First-principles data

PBEsol run on Ge₄S₄SnTe [R3m] finished: ρ = 5.146 g/cm3, average nearest-neighbor distance = 2.660 Å, unit-cell parameter a = 3.896 Å, unit-cell edge length c = 48.99 Å, mean distance d_avg of the 6 nearest atoms from the Ge site = 2.741 Å